{"formula": "Fe5GaP", "sg": "P4/mmm", "case": "neutral Ga-on-P antisite, 28-atom cell", "xc": "DFT-LDA", "D(E) averaged from about 0.4 eV below to about 0.4 eV above E_F [states/eV per atom]": 1.001, "spin polarization P close to the Fermi level [%]": -43.08, "net spin magnetic moment per cell [Bohr magnetons]": 39.67, "max. atomic spin moment m_s [Bohr magnetons]": 2.240}
{"formula": "MnRuFeGa", "sg": "R3m", "case": "Si substituting for Ga, 1 in 8", "xc": "GGA-PBEsol", "D(E) averaged from about 0.4 eV below to about 0.4 eV above E_F [states/eV per atom]": 0.621, "net spin magnetic moment per cell [Bohr magnetons]": 0.031, "max. atomic spin moment m_s [Bohr magnetons]": 2.564}
{"formula": "HfZrSe2Te2", "sg": "P-3m1", "case": "substitutional Bi impurity at the Se site (next to 3 Hf), 1 in 16", "xc": "optB88-vdW", "D(E) averaged from about 0.4 eV below to about 0.4 eV above E_F [states/eV per atom]": 0.257}
{"formula": "W3Ti5Si8", "sg": "Pmm2", "xc": "r2SCAN meta-GGA", "D(E) averaged from about 0.4 eV below to about 0.4 eV above E_F [states/eV per atom]": 0.497}
{"formula": "SrMg9Pd3", "sg": "P-1", "case": "neutral Pd vacancy (next to 8 Mg and 2 Pd), 26-atom cell", "xc": "vdW-DF-cx", "D(E) averaged from about 0.4 eV below to about 0.4 eV above E_F [states/eV per atom]": 0.469}
{"formula": "RuWO5", "sg": "Pmma", "xc": "r2SCAN+rVV10", "D(E) averaged from about 0.4 eV below to about 0.4 eV above E_F [states/eV per atom]": 0.186}
{"formula": "Fe3CoPt4Ni6", "sg": "Pm", "xc": "r2SCAN meta-GGA", "D(E) averaged from about 0.4 eV below to about 0.4 eV above E_F [states/eV per atom]": 0.867, "spin polarization P close to the Fermi level [%]": -64.76, "max. atomic spin moment m_s [Bohr magnetons]": 3.121}
{"formula": "IrAl3", "sg": "P6_3/mmc", "case": "substitutional Co impurity at the Ir site, 25% Co", "xc": "GGA-PBEsol", "D(E) averaged from about 0.4 eV below to about 0.4 eV above E_F [states/eV per atom]": 0.241}
{"formula": "Mn3GaC", "sg": "R-3m", "case": "substitutional Hg impurity at the Ga site, 1 in 7", "xc": "r2SCAN meta-GGA", "D(E) averaged from about 0.4 eV below to about 0.4 eV above E_F [states/eV per atom]": 0.458, "spin polarization P close to the Fermi level [%]": -30.23, "net spin magnetic moment per cell [Bohr magnetons]": 68.63, "max. atomic spin moment m_s [Bohr magnetons]": 3.183}
{"formula": "Lu5Sn3O", "sg": "Fmmm", "case": "neutral Lu vacancy (site 1 of 3), 36-atom cell", "xc": "GGA-PBEsol", "D(E) averaged from about 0.4 eV below to about 0.4 eV above E_F [states/eV per atom]": 0.500}
{"formula": "YAg7Al5", "sg": "C2", "xc": "MS0", "D(E) averaged from about 0.4 eV below to about 0.4 eV above E_F [states/eV per atom]": 0.284}
{"formula": "RbCu4Se3", "sg": "P4/mmm", "xc": "HSE06 hybrid DFT", "D(E) averaged from about 0.4 eV below to about 0.4 eV above E_F [states/eV per atom]": 0.360}
{"formula": "Mg3Zr4", "sg": "P6_3/m", "xc": "r2SCAN+SOC", "D(E) averaged from about 0.4 eV below to about 0.4 eV above E_F [states/eV per atom]": 0.813}
{"formula": "ScMn2Al5", "sg": "I4/mmm", "case": "neutral Sc vacancy, 32-atom cell", "xc": "HSE06 hybrid DFT", "D(E) averaged from about 0.4 eV below to about 0.4 eV above E_F [states/eV per atom]": 0.328, "spin polarization P close to the Fermi level [%]": -19.44, "net spin magnetic moment per cell [Bohr magnetons]": 27.36, "max. atomic spin moment m_s [Bohr magnetons]": 3.738}
{"formula": "TaSiC2", "sg": "P1", "xc": "optPBE-vdW", "D(E) averaged from about 0.4 eV below to about 0.4 eV above E_F [states/eV per atom]": 0.324}
{"formula": "Ti6NbMoC4", "sg": "R3m", "case": "neutral Nb-on-Ti antisite (site 2 of 2), 24-atom cell", "xc": "optPBE-vdW", "D(E) averaged from about 0.4 eV below to about 0.4 eV above E_F [states/eV per atom]": 0.752}